compound & symmetry & system & method & remark & ω_max(Γ) [1/cm] \\
\hline
trigonal SrMgAg2Ga2 & P-3m1, no. 164 & - & HSE06 & without LO-TO splitting & 211 \\
orthorhombic Ca2IrO3 & Immm, no. 71 & - & SevenNet-0 (machine-learned potential) & without LO-TO splitting & 724 \\
orthorhombic CdHg2Zn3Te6 & Pmm2, no. 25 & - & PET-OMat-S+D3(BJ) (machine-learned potential) & without LO-TO splitting & 187 \\
monoclinic Pt2Ge2TeS & P21, no. 4 & P = 20 GPa & PBEsol & without LO-TO splitting & 357 \\
orthorhombic Mn2Co3Al & Cmmm, no. 65 & under biaxial strain of +0.75% in the (100) plane & MACE-MPA-0 (machine-learned potential) & without LO-TO splitting & 359 \\
tetragonal CuAlSnSe4 & I-4, no. 82 & - & LDA & without LO-TO splitting & 356 \\
orthorhombic MgRhCuIn & Pmmm, no. 47 & - & MACE-MPA-0 (machine-learned potential) & without LO-TO splitting & 244 \\
hexagonal Nb2Ge & P-62m, no. 189 & - & PBEsol & without LO-TO splitting & 303 \\